Compound; Space group; System; Method; Remark; Lowest principal value of the elastic dipole (positive if it expands the crystal) (charge +1, Fermi level at the valence band top) [eV]; Middle principal value of the elastic dipole (positive if it expands the crystal) (charge +1, Fermi level at the valence band top) [eV]; Highest principal value of the elastic dipole (positive if it expands the crystal) (charge +1, Fermi level at the valence band top) [eV]
wurtzite AlN; P63mc; B on Al's site, in its lowest form at each charge; DD-r2SCAN; not checked against measurements; -13.1; -8.0; 1.2